DFT results

DFT-r2SCAN gives BaSrCaWO6 (space group Cm) (remark: doubtful: the cell and its end members may not have kept one structure) a formation energy referenced to the C2/m phases of Ba2CaWO6 and Sr2CaWO6 of 8.780 meV atom⁻¹.